We ran r²SCAN on a Si dangling bond (backed by two C and one O) with added H near the interface of SiO2 on 3C-SiC(001) (0.8 Å into the 3C-SiC from interface 2) (remark: one site in one model; shallow levels aren't counted; a lower structure may be missing) and found that its stable charge across the gap of 3C-SiC is 0.00 e.